Calculated properties

Q: What does DFT (LDA) give for B1 lanthanum monotelluride (110) (slab thickness = 13.6 Å)?
A: The work function is 3.11 eV.

Q: What does DFT (LDA) give for CoNi2Al3 (010) (P21/m) (slab thickness = 8.0 Å)?
A: The electronic DOS in a window of about ±0.2 eV centered on the Fermi energy is 0.541 states/eV per atom.

Task: estimate the MACE-MPA-0 (machine-learned potential) result for a neutral S vacancy (next to 3 Hg and 1 Mg) in HgMgS2 (P3m1) (36-atom cell, from the pure elements).
Answer: E_f 1.53 eV

Task: estimate the optB88-vdW result for ZrCuSiAs (100) (P4/nmm) (slab thickness = 5.5 Å) (remark: doubtful: it includes the strain energy of another functional's geometry).
Answer: specific surface energy 1.89 J/m²